Simulation summary

When GaNbTa2 in #123 is calculated with r²SCAN, the unscreened free-electron (Drude) plasma energy is 4.16 eV, the smallest principal value of unscreened ħω_p is 3.86 eV, the first (lowest) plasmon energy is 20.30 eV, the opaque-surface solar absorptance α_sol is 41 %, the fraction of daylight transmitted by a 10-nm-thick film is 16 % and the hyperbolic window width is 0.00 eV. We ran r²SCAN on BaPdPtAs2 in I4/mmm and found that its atomic volume is 21 Å3/atom. We ran r²SCAN on AlIr2O12Sr6 in #12 and found that its magnetic polarization J is 0.12 T and its degree of spin polarisation at the Fermi energy is -100 %. We ran r²SCAN on As7GeHf4 in #6 and found that its mean Hf Bader volume is 13.5 Å^3, its mean Ge Bader volume is 18.0 Å^3 and its mean As Bader volume is 21.7 Å^3. We ran r²SCAN on CoMn2Sn3 in #65 and found that its heat of formation is 0.0 eV per atom. We ran r2SCAN+rVV10 on C9H11ClCuN6 in #31 and found that its b-axis hole mass mh,b is 1.9 m0. We ran HSE06 on CaH6Pt in #166 and found that its calculated bandgap is 3.2 eV. When Rb2Mg3SiAs4 in C222 is calculated with r2SCAN+rVV10, the average QTAIM charge of Rb is 0.79 e, the average QTAIM charge of Mg is 1.59 e, the average QTAIM charge of Si is 0.80 e and the average QTAIM charge of As is -1.79 e. When EuMoO6Sr2 in #14 is calculated with r²SCAN, the bulk elastic modulus is 128 GPa. When Ag4La3Mg in #123 is calculated with r²SCAN, the Vzz at the Mg nucleus is 0.20 ×10²¹ V/m², the quadrupole asymmetry parameter for magnesium is 0.00, the Mg NQCC (absolute value) is 0.971 MHz and the maximum magnesium nuclear quadrupole resonance (NQR) frequency is 0.291 MHz. We ran r²SCAN on ScP5 in P21/m and found that its shear modulus is 52.9 GPa, its Young's modulus is 128 GPa, its Poisson coefficient is 0.21, its mass density is 2.95 g/cm3, its bulk modulus under hydrostatic loading is 71.5 GPa and its universal anisotropy factor AU is 0.28. We ran r²SCAN on CsRuP2O7 in C2 and found that its electron effective mass m* is 24.00 m0. We ran r²SCAN on Hf2MoAl in P4/mmm and found that its mean Hf Bader volume is 16.0 Å^3, its mean Mo Bader volume is 22.1 Å^3 and its mean Al Bader volume is 20.3 Å^3. We ran r²SCAN on CaMnN4Nb2 in #63 and found that its elastic stiffness C11 is 356 GPa, its elastic stiffness C12 is 135 GPa, its elastic stiffness C13 is 98.2 GPa, its elastic stiffness C22 is 392 GPa, its elastic stiffness C23 is 114 GPa and its elastic stiffness C33 is 338 GPa. When ZrNbO4 in C2/m is calculated with r2SCAN shifted to the HSE06 gap, the refractive index extrapolated to infinite wavelength is 2.37, the ε∞ is 5.62, the refractive index at 589 nm is 2.46, the optical anisotropy Δn in the long-wavelength limit is 0.476, the optical birefringence at 589 nm is 1.073 and the energy at which direct absorption first reaches 1 per micrometre is 1.40 eV. When Ti3C2Bi in P63/mmc is calculated with r²SCAN, the closest Ti–C contact distance is 2.10 Å and the closest Ti–Bi contact distance is 3.05 Å.